GGA-PBEsol run on OH-terminated α-cristobalite SiO2(101) with 4.9 single Si-OH groups per nm², band of the antisymmetric Si-O stretch of O bonded to two Si (one mode per cell) at the reacting site after the step O-H* + SiMe3Cl → O-SiMe2Cl* + CH4, 1.6 nm² cell (remark: not checked against measurements; the product may have lower forms; rough, from few k-points) finished: IIR per cell (in-plane, x + y) = 25 km/mol
rev-vdW-DF2 run on Si(100)-(2×1), with one OH and one H on each dimer, and every OH on the same side of the row, band of the antisymmetric Mo-O stretch of O bonded to Mo and Si (mixed with the Si-O stretch of O bonded to Mo and Si; one mode per cell) at the reacting site after the step O-H* + O-MoO2Cl* → (O)2MoO2* + HCl (earlier: MoO2Cl2 binds at O-H and loses Cl as HCl), 1.2 nm² cell (remark: not checked against measurements; the product may have lower forms) finished: infrared intensity per cell for polarization perpendicular to the surface = 0.0 km/mol